Simulation summary

r²SCAN gives Sr7CuIr16O48 (P31m) a magnetization M of 0.10 μ_B/atom. r²SCAN+rVV10 predicts that CoO2H (P63/mmc) (face: (0 0 1)) has an area fraction of {0001} facets in the Wulff shape of 49 %. HSE predicts that Al2TeO6 (P42/mnm) has a computed minimum direct energy gap of 4.29 eV and a computed band-gap energy (incl. SOC) of 4.30 eV. GGA-PBEsol predicts that the (113) surface of ZrZn2Al (P4/mmm) has a surface energy γ of 1.95 J/m2. r²SCAN gives cubic spinel zinc germanate a modulus of rigidity of 75 GPa and a Young's modulus of elasticity of 199 GPa. r²SCAN predicts that the (011) surface of ScTiCo2Si2 (scandium titanium cobalt silicide) (P21/c) has a work function of 3.58 eV. r²SCAN gives Li3Mg2NbO6 (lithium magnesium niobium oxide) (Fddd) a density of 3.88 g/cm3, an energy relative to competing phases of -2 meV atom⁻¹ and an energy of cohesion of 5.38 eV per atom. r²SCAN predicts that the (110) surface of Ni2PtGa3 (Cmmm) (no spin) has a surface energy γ of 1.58 J/m2.